Simulation summary

1. CoAlCl6 (C2): r2SCAN+rVV10 (remark: doubtful) mh* (harmonic average over directions) 3.807 m₀
2. KGeO6I (P312, no. 149), (11-20) face, d_slab = 7.6 Å: r2SCAN+rVV10 VBM depth below vacuum 6.98 eV
3. Mo2IrRh5 (Amm2), neutral Rh-on-Ir antisite, 32-atom cell, from the pure elements: SOGGA (remark: doubtful: it includes the strain energy of another functional's geometry) formation enthalpy 0.18 eV
4. Ti2Ag (I4/mmm), Zn substituting for Ti, 1 in 18: HSE06 substitution energy 0.20 eV
5. tetragonal TlS (I4/mcm, no. 140), (101) face, d_slab = 10.2 Å: r²SCAN surface energy γ 0.31 J m-2
6. Mg6Pd2Zn (P-3m1, no. 164), Cd at the Mg position (Cd_Mg) (next to 3 Mg, 3 Pd and 1 Zn), on 1 of 24 sublattice sites: HSE06 substitution energy 0.06 eV
7. Pb7S3Se3Te (Cm, no. 8), Na at the Pb position (Na_Pb) (site 2 of 7), on 1 of 21 sublattice sites: r2SCAN-L (remark: doubtful: it includes the strain energy of another functional's geometry) substitution energy -0.51 eV
8. Ti (C2/m, no. 12), substitutional Sc dopant (Sc_Ti) (site 1 of 2), on 1 of 36 sublattice sites: HSE06 density of states N(E) averaged over approximately EF ± 0.4 eV 0.770 states/eV per atom
9. Ga3AlP4 (C222_1, no. 20), In at the Al position (In_Al), on 1 of 8 sublattice sites: HSE06 calculated largest Eg near the Fermi energy 2.287 eV, calculated energy gap between occupied and unoccupied states 2.287 eV
10. AuCu2GaS4 (I-42m), neutral S interstitial, 32-atom cell: PBEsol density of states N(E) averaged over approximately EF ± 0.4 eV 0.507 states/eV per atom
11. Rh (Fm-3m), Co substituting for Rh, 1 in 27: PBEsol density of states N(E) averaged over approximately EF ± 0.4 eV 1.396 states/eV per atom, spin polarization near the Fermi level 2.21 %, M_tot per cell 2.07 Bohr magnetons, max. atomic spin moment ms 1.492 Bohr magnetons
12. Zr3TiAs4 (P3m1), neutral Zr vacancy (site 2 of 3), 32-atom cell, from the pure elements: HSE06 (remark: doubtful: it includes the strain energy of another functional's geometry) formation enthalpy 3.16 eV
13. IrCoPtAl (P4mm, no. 99): HSE06 density of states N(E) averaged over approximately EF ± 0.2 eV 0.312 states/eV per atom, spin polarization near the Fermi level -14.91 %, max. atomic spin moment ms 2.375 Bohr magnetons
14. BaCaNi4Ge2 (P-6m2, no. 187), Pt at the Ni position (Pt_Ni) (6-fold site), on 1 of 16 sublattice sites: HSE06 density of states N(E) averaged over approximately EF ± 0.4 eV 0.436 states/eV per atom
15. CaY2ZrAs4 (P2/m, no. 10): r²SCAN density of states N(E) averaged over approximately EF ± 0.4 eV 0.138 states/eV per atom
16. Mo4Se7S (R3m, no. 160), sheet, thickness of 2 layers: r2SCAN+D3(BJ) (remark: doubtful) VBM depth below vacuum 5.21 eV
17. UCuGa (P6_3/mmc, no. 194), (10-10) face, d_slab = 4.0 Å: PBEsol+SOC calculated energy gap 0.00 eV
18. TiNb3CN3 (R3m, no. 160): PBEsol bulk modulus K 308 GPa
19. double perovskite MgLa2GeO6, Fe at the Mg position (Fe_Mg), on 1 of 4 sublattice sites: PBEsol+SOC M_tot per cell 3.988 Bohr magnetons, max. atomic spin moment ms 3.491 Bohr magnetons, largest orbital moment magnitude on any atom 0.010 Bohr magnetons
20. layered LiMoO2 (R-3m, no. 166), (10-10) face, d_slab = 4.8 Å: PBEsol+DMFT largest lasting magnetic moment of any d shell in the paramagnetic regime 0.195 Bohr magnetons, highest instantaneous on-site magnetic moment of the d electrons 1.651 Bohr magnetons, quasiparticle mass renormalization 1.163
21. güggenite (MgCu2O3), N at the O position (N_O) (5-fold site), with 16.7% nitrogen: AM05 density of states N(E) averaged over approximately EF ± 0.4 eV 0.366 states/eV per atom
22. TaMoSe4 (Cm, no. 8), sheet, thickness of 2 layers: PBEsol density of states N(E) averaged over approximately EF ± 0.2 eV 0.245 states/eV per atom
23. CsRbLi2Cd2Te4 (C222): PET-OMat-S (machine-learned potential) Voigt–Reuss–Hill shear modulus 8.74 GPa, Young's modulus (Voigt–Reuss–Hill average) 22.46 GPa, highest zone-center phonon frequency of the computed cell 268.7 cm^-1, ΔH_mix relative to CsLiCdTe2 (I-4m2) and RbLiCdTe2 (I-4m2) 1.215 meV atom⁻¹, Poisson's ratio from the Hill-averaged bulk and shear moduli 0.284, longitudinal wave velocity of the polycrystalline aggregate 2.495 km s⁻¹
24. La4Pt3Au (Pmm2), neutral Au-on-La antisite (next to 7 Pt), 32-atom cell: BEEF-vdW density of states N(E) averaged over approximately EF ± 0.4 eV 0.748 states/eV per atom